Simulation summary

PBEsol predicts that MgTiO3 [R-3c] (at 12 GPa) has an a-axis length of 5.105 Å, a c lattice constant of 12.82 Å, a calculated density of 4.139 g cm⁻³, a mean distance to the closest neighbouring atom of 1.924 Å, a minimum first-shell coordination distance d_min of Mg of 1.945 Å and a largest Mg–ligand distance in the first coordination shell of 1.945 Å. In the lab, MgTiO3 (geikielite, R-3) at ambient pressure shows a density of 3.895 g/cm³ (299 K, X-ray cell volume).